Simulation summary

Cu2NaK3As2 in Pm, no. 6, point defect Cd(Na), 1 in every 4 substituted | HSE06 (remark: doubtful) | ΔE_sub: 1.36 eV
V3Mn in Fm-3m, (110) surface, 8.2 Å film | BLYP (remark: doubtful: it includes the strain energy of another functional's geometry) | E_surf: 2.24 J/m2
Cu7Ag2 in I4/mmm, no. 139, (110) surface plane, 7.7 Å slab | PBEsol | E_surf: 1.54 J/m2
SnCrV3Te8 in R3m, no. 160, point defect v(Te)⁰ (next to 1 Sn and 3 V), simulation box of 26 atoms | PBEsol+DMFT | largest paramagnetic-state d-shell local moment at long times: 3.506 μ_B | max. instantaneous d moment: 3.697 μ_B
NiAuSn2 in Pmmn, (010) surface, 9.0 Å film | PBEsol | E_surf: 0.83 J/m2
2H-WSe2, point defect Ir(W), 1 in every 8 substituted | HSE06+D3(BJ) | theoretical largest gap near E_F: 0.356 eV | theoretical E_LUMO − E_HOMO: 0.000 eV [experiment: undoped WSe2 (2H, P63/mmc): band gap 1.2 eV (bulk, indirect)]
TiHf5C6 in P-3m1, no. 164, point defect V(C)⁰ (site 3 of 3), simulation box of 36 atoms | HSE06 | electronic density of states near the Fermi level (within about 0.4 eV): 0.092 states/eV per atom
CdZn6S7 in R3m, B substituting for Zn (site 2 of 6), 1 in 18 | r2SCAN+D4 | ΔE_sub: 3.89 eV
GaAl5P6 in P-4m2, neutral P vacancy (site 2 of 3), 48-atom cell | r2SCAN (remark: doubtful) | net spin magnetisation per cell: 1 μ_B
KSr2RuO5 in Immm, (010) surface, 12.2 Å film | r2SCAN (remark: not the ground state) | workfunction: 4.34 eV
NiFeTi4 in Cmmm, no. 65, (100) surface plane, 8.4 Å slab | r2SCAN+rVV10 | electronic density of states near the Fermi level (within about 0.2 eV): 0.926 states/eV per atom
GeSi3 in Cmme, no. 67 | r2SCAN | theoretical band gap: 0.35 eV
ZnAuCa4 in P4/mmm, no. 123, point defect V(Au)⁰, simulation box of 24 atoms | HSE06 | electronic density of states near the Fermi level (within about 0.4 eV): 0.667 states/eV per atom
MoTiHf2Si2 in P2_1/m, no. 11, (100) surface plane, 13.8 Å slab | HSE06 | workfunction: 3.08 eV
Pd9SrBa2 in C2/m, no. 12, point defect V(Pd)⁰ (site 1 of 3), simulation box of 36 atoms | rev-vdW-DF2 | electronic density of states near the Fermi level (within about 0.4 eV): 0.712 states/eV per atom
Zn3Sr2 in Cmce, no. 64 | r2SCAN | theoretical band gap: 0.00 eV
CrTaC2 in P4/mmm | PBEsol | electronic density of states near the Fermi level (within about 0.2 eV): 0.632 states/eV per atom | mean Fermi speed: 3.022 10⁵ m/s | spin polarization ratio near the Fermi energy: 48.39 % | modulus of rigidity (Hill average): 190.6 GPa | Young's modulus (Voigt–Reuss–Hill average): 467.3 GPa | elastic tensor component C11: 554.2 GPa
In4Mg7Ca3 in P-1, no. 2, point defect H(i)⁰, simulation box of 28 atoms | HSE06 | electronic density of states near the Fermi level (within about 0.4 eV): 0.363 states/eV per atom
Co4MgGe6 in I-42m, no. 121 | PBEsol+DMFT | largest paramagnetic-state d-shell local moment at long times: 0.073 μ_B | max. instantaneous d moment: 1.335 μ_B | quasi-particle mass in units of the bare band mass: 1.219
Mg3HfNi4 in P4/mmm, (110) surface, 10.9 Å film | GAM | electronic density of states near the Fermi level (within about 0.2 eV): 0.638 states/eV per atom
Ta2Ru2C3 in P-1, no. 2 | r2SCAN+SOC | electronic density of states near the Fermi level (within about 0.4 eV): 0.371 states/eV per atom
TlRbClBr in P4/mmm, no. 123, point defect V(Rb)⁰, vs. pure elements, 32 atoms/cell | PBEsol | energy of formation: 4.04 eV
Co2SmGe2 in I4/mmm, no. 139, (101) surface plane, 3.7 Å slab | PBEsol+DMFT | largest paramagnetic-state d-shell local moment at long times: 0.393 μ_B | max. instantaneous d moment: 1.456 μ_B | quasi-particle mass in units of the bare band mass: 1.476
In4AuPdSr2 in Amm2, no. 38, (010) surface plane, 11.4 Å slab | HSE06 | theoretical band gap: 0.00 eV